Calculated properties

Crystal & System & Method & Remark & Passivation energy referenced to molecular Cl2 (negative = exothermic, EF at mid-gap of InAs) [eV] & ΔE_pass for HCl → 1/2 H2 passivation (exothermic < 0), EF at midgap of InAs [eV] \\
\hline
In dangling bond (backed by two As and two O) with added Cl near the interface of Al2O3 on In-terminated InAs(001) & 1.0 Å beneath interface 1 in InAs, upper cation-terminated (001) InAs–Al2O3 interface & HSE06 & one site in one model; the site was built around H, so may be tight; a lower structure may be missing; the passivant also bonds to other atoms; includes a wider rearrangement of the stack; not checked against measurements & 0.17 & 1.15 \\